We ran DFT (PBEsol) on CsRbAg6Te4 (space group C2/m, no. 12) and found that its mean electron effective mass is 0.66 m_e.
We ran LAK on GaIn5P3Sb3 (space group Pmm2, no. 25) and found that its mean electron effective mass is 0.05 m_e.
When BaHfSn2O7 (space group C2, no. 5) is calculated with DFT (PBEsol), the mean electron effective mass is 0.38 m_e.
We ran DFT (r2SCAN) on BaHfS3 (space group R-3c, no. 167) and found that its mean electron effective mass is 0.33 m_e.
When Zn4Si3GeO12 (space group P-1, no. 2) is calculated with DFT (r2SCAN), the mean electron effective mass is 0.32 m_e.
We ran rVV10 on YSc2H3I6 (space group Cm, no. 8) (remark: doubtful) and found that its mean electron effective mass is 1.27 m_e.
When cubic K2SiF6 (space group Fm-3m) is calculated with DFT (r2SCAN), the mean electron effective mass is 0.56 m_e.
We ran MGGAC on Hf2S3Se (space group P21/m, no. 11) (remark: doubtful) and found that its mean electron effective mass is 0.61 m_e.
We ran DFT (r2SCAN) on Ca4Zn4AsP3H4 (space group Cm, no. 8) (remark: doubtful) and found that its mean electron effective mass is 0.41 m_e.
We ran PBEsol+D3 on K4LiCuAsSb (space group Cm, no. 8) and found that its mean electron effective mass is 0.24 m_e.
When SrGeF6 (space group R-3m, no. 166) is calculated with DFT (PBEsol), the mean electron effective mass is 0.58 m_e.
When Al5Ga3N4P4 (space group P1, no. 1) is calculated with DFT (PBEsol) (remark: doubtful: it relaxed to a cell whose proportions differ from the given one's by over 8%), the mean electron effective mass is 0.45 m_e.
When CsScCdCl6 (space group P312) is calculated with DFT (PBEsol) (remark: doubtful), the mean electron effective mass is 1.53 m_e.
We ran DFT (PBEsol) on Ba5Sb2O2 (space group C2/m, no. 12) and found that its mean electron effective mass is 0.81 m_e.
When PbO (space group P63mc, no. 186) is calculated with vdW-DF-cx, the mean electron effective mass is 0.54 m_e.
We ran DFT (PBEsol) on Mg3ZnCd2S4Se2 (space group P1, no. 1) and found that its mean electron effective mass is 0.19 m_e.
When Ga2AlInTeSeS2 (space group Cm, no. 8) is calculated with r2SCAN+D3(BJ), the mean electron effective mass is 0.19 m_e.
When an atomically thin sheet of Mo2SeTe3 (space group Cm, no. 8) (1 ML) is calculated with hybrid DFT (HSE06), the mean electron effective mass is 0.54 m_e.
When ThZrTiO6 (space group Cm, no. 8) is calculated with r2SCAN+D3(BJ)-ATM (remark: doubtful), the mean electron effective mass is 3.82 m_e.
When an atomically thin sheet of YSI (space group Pmmn, no. 59) (1 ML) is calculated with rVV10, the mean electron effective mass is 0.55 m_e.
When Ba3SrO4 (space group Cmmm, no. 65) is calculated with DFT-LDA (remark: doubtful), the mean electron effective mass is 0.49 m_e.
When CsLiCdTe2 (space group I-4m2, no. 119) is calculated with optB88-vdW, the mean electron effective mass is 0.17 m_e.
We ran HSE06+D3 on a sheet of HfZr2S3Se3 (space group R3) (1 layer) and found that its mean electron effective mass is 0.42 m_e.
We ran rVV10 on an atomically thin sheet of AgBSe2 (space group P-1, no. 2) (2-layer stack) and found that its mean electron effective mass is 0.35 m_e.